formula  symmetry  method  remark  ΔH_mix relative to Cd₄SeTe₃ (Amm2) and Mg₄SeTe₃ (Amm2) [meV atom⁻¹]
Mg₂Cd₂SeTe₃  No. 38  PBEsol+D3(BJ)  doubtful: it includes the strain energy of another functional's geometry  3.571